Simulation summary

With DFT-r2SCAN, we obtain for monoclinic CSe5Ta4 (C2/m) a colour parameter L* of 72, an a* (CIELAB colour) of 2, a b* value of 2 and a C* (CIELAB color) of 3.

With DFT-r2SCAN, we obtain for Heusler GaNi2Zr a colour parameter L* of 73, an a* (CIELAB colour) of 6, a b* value of 1 and a C* (CIELAB color) of 6.

Calculations on orthorhombic MgNbZnIn intermetallic (Pmmm) with DFT-r2SCAN yield a colour parameter L* of 74, an a* (CIELAB colour) of 1, a b* value of 3 and a C* (CIELAB color) of 4.

Calculations on La2IrCu3Sn4 (P-4m2) with DFT-r2SCAN yield a colour parameter L* of 78, an a* (CIELAB colour) of -1, a b* value of 8 and a C* (CIELAB color) of 8.

Calculations on Ba2NiPt (R3m) with r²SCAN+rVV10 yield a colour parameter L* of 71, an a* (CIELAB colour) of -2, a b* value of 1 and a C* (CIELAB color) of 2.

With DFT-r2SCAN, we obtain for Sr4CaAl9 (R-3m) a colour parameter L* of 80, an a* (CIELAB colour) of -2, a b* value of -3 and a C* (CIELAB color) of 3.

With DFT-r2SCAN, we obtain for tetragonal BGeRh3 (P4/mbm) a colour parameter L* of 78, an a* (CIELAB colour) of 1, a b* value of 1 and a C* (CIELAB color) of 2.

Calculations on orthorhombic Sc2Ni2Ga intermetallic (Immm) with DFT-r2SCAN yield a colour parameter L* of 76, an a* (CIELAB colour) of 0.00, a b* value of 0.00 and a C* (CIELAB color) of 0.00.

With DFT-r2SCAN, we obtain for ScNi6Zn6 (Immm) a colour parameter L* of 82, an a* (CIELAB colour) of 4, a b* value of 6 and a C* (CIELAB color) of 8.

With r²SCAN+rVV10, we obtain for monoclinic Br3F2Tl4 (C2/m) a colour parameter L* of 41, an a* (CIELAB colour) of 11, a b* value of 5 and a C* (CIELAB color) of 12.

Calculations on cubic TiPdAgAl intermetallic (F-43m) with DFT-r2SCAN yield a colour parameter L* of 71, an a* (CIELAB colour) of 4, a b* value of -1 and a C* (CIELAB color) of 4.

With DFT-r2SCAN, we obtain for MnPt6Cu (Fm-3m) a colour parameter L* of 85, an a* (CIELAB colour) of 0.00, a b* value of -2 and a C* (CIELAB color) of 2.

With DFT-r2SCAN, we obtain for hexagonal ZrNi2Ga3 intermetallic (P6/mmm) a colour parameter L* of 75, an a* (CIELAB colour) of 1, a b* value of 2 and a C* (CIELAB color) of 2.

Calculations on CeMnNi4 (F-43m) with DFT-r2SCAN yield a colour parameter L* of 82, an a* (CIELAB colour) of 0.00, a b* value of 1 and a C* (CIELAB color) of 2.

With r²SCAN+rVV10, we obtain for monoclinic Se2SiTeY4 (P2/m) a colour parameter L* of 62, an a* (CIELAB colour) of 1, a b* value of 3 and a C* (CIELAB color) of 4.

With DFT-r2SCAN, we obtain for monoclinic AgZnAl2 intermetallic (P2/m) a colour parameter L* of 89, an a* (CIELAB colour) of 4, a b* value of 0.00 and a C* (CIELAB color) of 4.